When Cl replacing N in wurtzite AlN [P63mc, #186] (charge +1, spin 1/2, about Cs symmetry, nucleus: Al with 3 N at 1.85 to 1.87 Å, 1 Cl at 2.46 Å and 2 Al at 2.59 to 2.60 Å, with the most spin) is calculated with HSE06 (remark: the isotropic part lacks core polarization), the ²⁷Al principal hyperfine constant A_ii (smallest in magnitude) is 247 MHz, the principal ²⁷Al hyperfine coupling of second-largest magnitude is 247 MHz and the principal ²⁷Al hyperfine coupling of largest magnitude is 352 MHz.
When a vacancy of Al next to a vacancy of O in theta-Al2O3 [C2/m] (charge -2, spin 1/2, on the Al site with 4 O at a mean 1.77 Å and the O site with 3 Al at a mean 1.83 Å, about Cs symmetry, nucleus: Al with 5 O at 1.85 to 1.99 Å, with the most spin, mean of 2 alike) is calculated with HSE06 (remark: the isotropic part lacks core polarization), the ²⁷Al principal hyperfine constant A_ii (smallest in magnitude) is 297 MHz, the principal ²⁷Al hyperfine coupling of second-largest magnitude is 297 MHz and the principal ²⁷Al hyperfine coupling of largest magnitude is 354 MHz.